Simulation summary

Calculations on Ge_i in BeGeN2 (space group Pna21, orthorhombic) with r2SCAN with HSE06 band edges (remark: further charges may be stable) yield a (-/3-) CTL above the VBM of 4.50 eV and a (-/3-) CTL below the CBM of 0.53 eV.
Calculations on Zn on As's site in ZnAs2O4 (space group P21/c) (site 4e at 0.01 0.73 0.09) with r2SCAN+rVV10 with HSE06 band edges (remark: further charges may be stable) yield a (0/-) CTL above the VBM of 1.42 eV and a (0/-) CTL below the CBM of 3.42 eV.
Calculations on Cl on S's site in AgCu2PS4 (space group I-42m) with r2SCAN with HSE06 band edges yield a (+/0) CTL above the VBM of 1.09 eV, a (+/0) CTL below the CBM of 1.44 eV, a (0/-) CTL above the VBM of 1.30 eV and a (0/-) CTL below the CBM of 1.23 eV.
Calculations on the (01-12) surface of FeRh4Si2 (space group R-3m) (ending in Fe over 2 Rh) with r²SCAN yield a work function Φ of 4.0 eV.
With r2SCAN+rVV10 with HSE06 band edges, we obtain for Y_Th in K2ThSeS2 (space group C2/m, monoclinic) an emission linewidth at 300 K for electron capture by the 0 charge state of 0.54 eV.
With r2SCAN with HSE06 band edges, we obtain for N on S's site in AgCuAl2S4 (space group I-42m) (remark: further charges may be stable) a ZPL position for electron capture by a center of charge 0 of 1.69 eV, a relaxation energy for electron capture in charge state 0 of 0.21 eV, a mean phonon energy ħω for electron capture at q = 0 of 59 meV, a HR factor S, lower limit (e⁻ capture, charge state 0) of 3.6, a classical electron capture barrier for charge state 0 of 2.55 eV and a PL peak position for radiative electron capture by the 0 charge state of 1.47 eV.
With r2SCAN+rVV10 with HSE06 band edges, we obtain for v_Nb in Au3NbTe4 (space group P-43m, cubic) (remark: further charges may be stable) an emission linewidth at 300 K for electron capture by the -2 charge state of 0.22 eV.
With PBE0, we obtain for the Si_Hf–O_i center in ordered Hf0.5Zr0.5O2 (space group Pc, monoclinic) (ordered alloy structure) (remark: the host may rearrange around O_i(+2)) a binding energy (positive means attraction) for Si_Hf^{0} + O_i^{2+} → (Si_Hf–O_i)^{2+} of 1.54 eV.
With r2SCAN+rVV10, we obtain for v_S^{0} in Bi2OS2 (space group P4/nmm, tetragonal) (S-rich chemical potential, lattice site 2c, frac. coords. [0.25, 0.25, 0.39]) a formation energy without structural relaxation of 2.07 eV.
With r2SCAN+rVV10, we obtain for HgSn3SbP(10-1) (space group P21/m, monoclinic) (terminated by Hg over Sn) an outward relaxation of surface Hg atoms relative to the slab center of -0.45 Å.
Calculations on Al on Si's site in K-phase YSiO2N (space group C2/c) (site 8f at 0.2 0.21 0.12) with r2SCAN with HSE06 band edges (remark: further charges may be stable; By its imaginary polar vibration the perfect crystal would distort at 0 K, and these numbers are for the undistorted form) yield a ZPL position for electron capture by a center of charge 0 of 4.71 eV, a relaxation energy for electron capture in charge state 0 of 1.34 eV, a mean phonon energy ħω for electron capture at q = 0 of 68 meV, a HR factor S, lower limit (e⁻ capture, charge state 0) of 19.6, a classical electron capture barrier for charge state 0 of 2.13 eV and a PL peak position for radiative electron capture by the 0 charge state of 3.37 eV.
With r²SCAN, we obtain for Nb4CoP(101) (space group P4/mcc, tetragonal) (terminated by 2 Nb over CoP) a work function Φ of 4.1 eV.
With r²SCAN, we obtain for v_Eu^{0} in EuZnGe (space group P63/mmc, hexagonal) (Eu-rich limit) a defect formation energy of 3.4 eV.
With HSE, we obtain for O_i in ScVO2(SeO3)2 (space group P21/c, monoclinic) (remark: further charges may be stable) a (0/2-) CTL above the VBM of 3.08 eV and a (0/2-) CTL below the CBM of 0.87 eV.
With HSE, we obtain for N_i in Mg4P6N12S (space group I-43m, cubic) a (+/0) CTL above the VBM of 1.73 eV, a (+/0) CTL below the CBM of 4.62 eV, a (0/-) CTL above the VBM of 3.49 eV, a (0/-) CTL below the CBM of 2.86 eV, a (-/3-) CTL above the VBM of 5.25 eV and a (-/3-) CTL below the CBM of 1.11 eV.
With HSE, we obtain for the Sn_Hf–N_i center in baddeleyite-type hafnia (remark: N_i(-3) can rearrange into a lower defect; the host may rearrange around N_i(-3); N_i can rearrange into a lower defect) a binding energy (positive means attraction) for Sn_Hf^{0} + N_i^{3-} → (Sn_Hf–N_i)^{3-} of 0.17 eV.